DFT results

We ran PET-OMat-S (machine-learned potential) on Li3Pt3Ca2Sr4 (P1, #1) and found that its compression modulus is 20 GPa.